Computed values

GGA-PBE gives CrZrHfN₃ (Imm2, #44) (at 4 GPa) (remark: doubtful) a calculated band gap of 0.00 eV.